{"formula": "trigonal Nb1 S3 Te1 W1", "sg": "#156", "case": "(0001) in-plane biaxial strain of +0.8%", "xc": "DFT-LDA", "electronic density of states near the Fermi level (within about 0.2 eV) [states/eV per atom]": 0.467}